At the GGA-PBEsol level, HfBa2O4 (I4/mmm) shows a mean distance to the nearest neighbour of 2.235 Å and a lattice constant c of 13.38 Å.
At the GGA-PBEsol level, GaRhHf2 (Pmmm) (constrained to the Ti2RhGa lattice) shows a mean distance to the nearest neighbour of 2.718 Å and a mean distance from the Hf site to its 12 nearest neighbours of 2.754 Å.
At the GGA-PBE level, 6H-SiC (P63mc) (+5.4% shear strain between [11-20] and [0001]) shows a mean distance to the nearest neighbour of 1.880 Å, a shortest distance from Si to its first shell of neighbours of 1.879 Å and a longest distance from Si to its first shell of neighbours of 1.915 Å.
At the GGA-PBEsol level, a 2D sheet of InBiSb2Te6 (in-plane ε_xx = ε_yy = +2.4%) shows a mean distance to the nearest neighbour of 2.992 Å, a height between the outermost atoms of 7.142 Å, a shortest distance from Bi to its first shell of neighbours of 3.007 Å and a longest distance from Bi to its first shell of neighbours of 3.248 Å.
According to GGA-PBE, Ge5Si9 (R3m) (+1.5% uniaxial strain along [0001], other dimensions held) has a mean distance to the nearest neighbour of 2.409 Å, a shortest distance from Si to its first shell of neighbours of 2.388 Å and a longest distance from Si to its first shell of neighbours of 2.454 Å.
According to PBE+D3(BJ), GaInS2 (P-6m2) ((0001) biaxial strain, ε_∥ = +2.25%, ε_⊥ = 0) has a mean distance to the nearest neighbour of 2.468 Å, a shortest distance from Ga to its first shell of neighbours of 2.418 Å and a longest distance from Ga to its first shell of neighbours of 2.467 Å.
According to GGA-PBE, MgSiN2 (P-6m2) (on the lattice of MgGeN2) has a mean distance to the nearest neighbour of 2.043 Å and a mean distance from the Si site to its 5 nearest neighbours of 2.062 Å.
According to GGA-PBEsol, AgMo (Cmmm) ((010) biaxial strain, ε_∥ = +2.4%, ε_⊥ = 0) has a mean distance to the nearest neighbour of 2.669 Å, a shortest distance from Ag to its first shell of neighbours of 2.669 Å and a longest distance from Ag to its first shell of neighbours of 2.987 Å.
At the DFT-LDA level, TiSi2O6 (C222) ((100) biaxial strain, ε_∥ = +2.4%, ε_⊥ = 0) shows a mean distance to the nearest neighbour of 1.651 Å, a shortest distance from O to its first shell of neighbours of 1.624 Å and a longest distance from O to its first shell of neighbours of 1.813 Å.
According to DFT-LDA, a 2D sheet of Ga4Te2SeS (in-plane ε_xx = ε_yy = +1.2%) has a mean distance to the nearest neighbour of 2.450 Å, a height between the outermost atoms of 5.076 Å, a shortest distance from Te to its first shell of neighbours of 2.613 Å and a longest distance from Te to its first shell of neighbours of 2.650 Å.
According to GGA-PBEsol, TiHfN2 (P-6m2) (uniaxially strained by +2% along [1-100], zero transverse strain) has a mean distance to the nearest neighbour of 2.173 Å, a shortest distance from Hf to its first shell of neighbours of 2.219 Å and a longest distance from Hf to its first shell of neighbours of 2.240 Å.
At the GGA-PBE level, BiPb2ScO6 (Fm-3m) (constrained to the ScPb2TaO6 lattice) shows a mean distance to the nearest neighbour of 2.213 Å and a mean distance from the Bi site to its 6 nearest neighbours of 2.058 Å.